Hf2NiP (hafnium nickel phosphide) (P21/m, #11), (010) surface plane, 7.1 Å film by HSE06 hybrid DFT → density of states N(E) averaged over approximately E_F ± 0.2 eV 0.573 states/eV per atom
Rb2GeCl4Br2 (I4/mmm), neutral Cl vacancy, 36-atom cell, from the pure elements by r2SCAN meta-GGA → defect formation enthalpy ΔH_f 1.84 eV
andalusite (Al2SiO5), In_Si, 1 in 4 by rVV10 → total magnetic moment per cell 1 Bohr magnetons, largest on-site spin moment 0.420 Bohr magnetons
IrGe2 (Fm-3m), (110) surface, 4.2 Å film by GGA-PBEsol → density of states N(E) averaged over approximately E_F ± 0.2 eV 0.485 states/eV per atom
Li2ZnSiSeSTe2 (P1, #1) by r2SCAN meta-GGA → V/N 24.4 Å³/atom
Ga5Al3As2Sb6 (Pm), C substituting for As (next to 2 Al and 2 Ga), 1 in 4 by r2SCAN+D3(BJ) (remark: doubtful: it includes the strain energy of another functional's geometry) → energy of substitution 2.66 eV
Ta2NbMoS8 (tantalum niobium molybdenum sulfide) (Pmm2, #25), Te_S (next to 2 Mo and 1 Ta), 1 in 16 by r2SCAN+D3(BJ) → density of states N(E) averaged over approximately E_F ± 0.4 eV 0.513 states/eV per atom
V2AlC (vanadium aluminum carbide) (R3m, #160), (11-20) surface plane, 5.8 Å film by r2SCAN+D3(BJ)-ATM → surface energy per unit area 3.19 J m-2